At the r2SCAN + SOC level, Ti2MoCo (P4/mmm, No. 123) shows an orbital contribution to the Mo magnetic moment with spins oriented along the c axis of 0.002 μ_B, an orbital moment μL of Ti for spins parallel to the a axis of -0.011 μ_B and an orbital moment μL of Mo for spins parallel to the a axis of 0.000 μ_B. According to r2SCAN + SOC, ScZr2Co3 (P-3m1, No. 164) has an orbital contribution to the Sc magnetic moment with spins oriented along the c axis of -0.013 μ_B and an orbital moment μL of Sc for spins parallel to the a axis of -0.012 μ_B.